crystal	space group	case	functional	remark	result
orthorhombic Ca2Pt2Al	Immm	-	BLYP	-	formation energy per atom -1.23 eV atom⁻¹
Hf3Ta2C3N2	I4/mmm	-	r2SCAN	-	near-Fermi-level density of states (DOS, window half-width ≈ 0.2 eV) 0.300 states/eV per atom; G_VRH 193.2 GPa; Young's modulus E in the Hill approximation 474.2 GPa; C11 542.8 GPa; C12 215.9 GPa; C13 129.7 GPa
MgNi2Sb	Fm-3m	-	PET-OMat-S (machine-learned potential)	-	formation energy per atom -0.23 eV atom⁻¹
orthorhombic Ga4AlInN6	Cmmm	+0.8% uniaxial strain along [001]	GFN1-xTB (tight binding)	-	lowest optical phonon frequency at Γ (imaginary shown as negative) -62.53 1/cm
orthorhombic Au2ZnGeSe4	Pmn21	-	HSE06	-	atomic volume 25.8 Å³/atom
orthorhombic Ru5Ni	Cmmm	-	PBEsol	-	mass per unit volume 12.08 g/cm³; mean nearest-neighbour distance 2.617 Å; unit-cell parameter a 3.724 Å; b lattice parameter 11.17 Å; c 3.729 Å; average nearest-neighbor distance at the 12-coordinate Ru site 2.634 Å
orthorhombic Sr2ZrPbO6	Pmma	-	TPSSh	doubtful: it includes the strain energy of another functional's geometry	energy relative to the C2/m ordering 2.414 meV/atom
BaAgCrTe3	P21/m	spins ferromagnetic	PBEsol	-	Debye temperature (elastic) 191.4 K
hexagonal Na2SeS	P63mc	-	GW (G0W0 from r²SCAN)	-	theoretical direct gap E_g,dir 2.765 eV
orthorhombic Ca2ZnCuO4	Cmmm	-	r2SCAN	-	mass per unit volume 4.735 g/cm³; mean nearest-neighbour distance 2.072 Å; unit-cell parameter a 6.302 Å; b lattice parameter 7.775 Å; c 3.909 Å; average nearest-neighbor distance at the 4-coordinate Zn site 1.969 Å
tetragonal Ti8NiHg3	P4/mmm	-	HSE06	-	near-Fermi-level density of states (DOS, window half-width ≈ 0.4 eV) 0.633 states/eV per atom
trigonal Sc3Sb2Te	P-3m1	-	r2SCAN	-	atomic volume 25.5 Å³/atom
tetragonal CoRu8	I4/mmm	-	HISS	-	theoretical bandgap 0.00 eV
triclinic Y4Bi2Se9	P-1	-	r²SCAN+D3(BJ)	-	atomic volume 28.7 Å³/atom
trigonal CuNiAl	P3m1	-	LDA	-	theoretical bandgap 0.00 eV
CuNiAl12	R-3	-1.5% uniaxial strain along [11-20], other dimensions held	EAM (force field)	-	E_strain 1.704 meV/atom; σ (uniaxial, tension positive) -2.332 GPa